[r²SCAN ΔSCF on r²SCAN+rVV10 geometries] clean GaAs(110), surface As atom (bonded to 3 Ga, and to C of the adsorbate; 0.4 Å below the adsorbate-free surface's top heavy atom) beside intact adsorbed hexafluoroacetylacetone (enol), adsorbed at an areal density of 0.74/nm² (remark: its lab check passed, but had no case like this): arsenic 3d5/2 core-electron binding energy shift (ΔCEBE) from the same level in the substrate = 0.55 eV, As 3d5/2 BE shift from the substrate line (initial-state part only) = 0.29 eV, core-hole screening contribution to the As 3d5/2 BE shift relative to the substrate signal = 0.26 eV
[r²SCAN ΔSCF on r²SCAN+rVV10 geometries] clean Cu(111) surface, As atom (bonded to 3 N, and to Cu of the surface) of intact adsorbed As(NMe2)3, adsorbed at an areal density of 1.14/nm² (remark: not checked against measurements): core-level As 3d5/2 binding-energy shift (relative to As bonded to 3 N in gaseous As(NMe2)3, after adding the adsorbate-free surface's work function) = -0.05 eV, initial-state part of the As 3d5/2 shift (relative to As bonded to 3 N in gaseous As(NMe2)3, after adding the adsorbate-free surface's work function) = 2.48 eV, final-state (screening) part of the As 3d5/2 shift (relative to As bonded to 3 N in gaseous As(NMe2)3, after adding the adsorbate-free surface's work function) = -2.53 eV